DFT results

Sr$_{23}$MgHf$_{4}$O$_{32}$ in Cmmm, No. 65 was studied in r2SCAN, where its volume equals 17.1 Å³ per atom.